DFT results

formula	space group	system	method	remark	result
monoclinic Sr$_3$Al$_2$Sn$_4$	C2/m	-	MACE-MPA-0 (machine-learned potential)	without LO-TO splitting	highest optical phonon frequency at Γ 228 cm-1
NbTi5C6	P-3m1	Mg substituting for Ti (site 1 of 3), 1 in 20	vdW-DF	-	density of states within about 0.4 eV of the Fermi energy 0.212 states/eV per atom
monoclinic TiMn$_2$S$_6$	C2/m	-	r²SCAN+rVV10	-	cell length a 14.96 Å; b 3.373 Å; unit-cell edge length c 7.071 Å; mass per unit volume 3.403 g/cm^3; average nearest-neighbour interatomic distance 2.347 Å; lattice angle β of the conventional cell 106.8 deg
monoclinic In$_3$Al$_2$N$_3$P$_2$	Cm	Pb substitutional on In (site 2 of 3), 1 in every 9 substituted	PBEsol	-	substitution energy E$_{sub}$ 1.8 eV
CdMn2Br6	P-31m	-	HSE06	-	max. atomic spin moment m$_s$ 4.566 Bohr magnetons
Sc3Rh4Ga	R-3m	neutral Ga-on-Sc antisite (14-fold site), 32-atom cell	r2SCAN	-	density of states within about 0.4 eV of the Fermi energy 0.340 states/eV per atom
triclinic SrAsP$_2$	P-1	-	HSE06	-	ΔH$_f$ -0.7 eV/atom
monoclinic SrV$_3$O$_8$	C2/m	(110) surface plane, 4.7 Å thick	HISS	-	max. atomic spin moment m$_s$ 0.857 Bohr magnetons
tetragonal Mg$_2$ScCu	P4mm	neutral Cu-site vacancy, 32-atom host supercell, chemical potentials taken from the elemental phases	SevenNet-0 (machine-learned potential)	-	defect formation energy 0.8 eV
monoclinic Ag$_2$HgGeSe$_2$Te$_2$	C2	-	GW (G0W0@HSE06)	-	calculated maximum bandgap in the neighbourhood of the Fermi energy 0.423 eV; calculated energy of the lowest unoccupied state relative to the highest occupied state 0.423 eV
Sr2Ag5Zn5	Pmmm	Zr substituting for Sr (next to 10 Ag and 8 Zn), 1 in 4	HSE06	-	density of states within about 0.4 eV of the Fermi energy 0.415 states/eV per atom
SrYPb6	Fm-3m	neutral Sr-on-Pb antisite, 32-atom cell, from the pure elements	WC	doubtful: it includes the strain energy of another functional's geometry	defect formation energy -0.3 eV